Simulation summary

| Crystal | Symmetry | Case | Theory | Remark | Result |
|---|---|---|---|---|---|
| RbTlI₂ | R3m | lead substitutional on thallium, on 1 of 7 sublattice sites | DFT-r2SCAN | - | net magnetic moment of the simulation cell (spin only) 1 μ_B; maximum site-projected spin moment 0.499 μ_B |
| MgHfN₂ | R3̄m | (101̄0) facet, 5.5 Å thick film | DFT-HSE06 | - | E_vac − E_VBM 4.26 eV |
| Sc₂PdGa₃ | P6₃/mmc | (101̄0) facet, 13.7 Å thick film | r2SCAN+SOC | doubtful: it includes the strain energy of another functional's geometry | surface energy 1.25 J m⁻² |
| Nb₅Mn | P4/mmm | (1 0 1) facet, 9.1 Å thick film | DFT-PBEsol | - | surface energy 2.66 J m⁻² |
| Ti₄SnPN₂ | P6̄m2 | - | DFT-PBEsol | - | average DOS within approximately ±0.4 eV of the Fermi level 0.521 states/eV per atom |
| VIr3 | Pm-3m | Sn substituting for V, 1 in 8 | MACE-MPA-0 (machine-learned potential) | - | ΔE_sub 1.94 eV |
| ScAuIn₅ | P4/mmm | - | HSE12s | - | average DOS within approximately ±0.4 eV of the Fermi level 0.380 states/eV per atom |
| ZrSnS₂Se₂ | P3m1 | chlorine substitutional on sulfur (next to 3 Zr), 25% Cl-doped | r2SCAN+D3(BJ) | - | calculated HOMO-LUMO gap 0.000 eV |